First-principles data

With binary-encounter-Bethe (BEB) theory on Hartree-Fock orbitals with an ωB97M-V threshold, we obtain for gaseous GaHI2 (name: hydridodiiodogallium) (remark: not checked against measurements) a total electron-impact ionization cross section at 70 eV of 13.3 Å², a total electron-impact ionization cross section at 100 eV of 12.3 Å², a total electron-impact ionization cross section at 200 eV of 9.11 Å², a total electron-impact ionization cross section at 500 eV of 5.21 Å² and a total electron-impact ionization cross section at 1000 eV of 3.16 Å².